Task: estimate the r²SCAN result for LiYbGaF6 [No. 163].
Answer: shortest Ga–F bond length 1.90 angstrom, shortest Li–F bond length 2.01 angstrom and shortest Yb–F bond length 2.32 angstrom

Task: estimate the r²SCAN+rVV10 result for ordered RbI0.8Br0.2 [No. 71].
Answer: principal component of the electric field gradient at the bromine site -1.47 ×10²¹ V/m², (V_xx − V_yy)/V_zz at the Br site 0.28, Br quadrupolar coupling magnitude 11.0 MHz and highest Br NQR frequency 5.56 MHz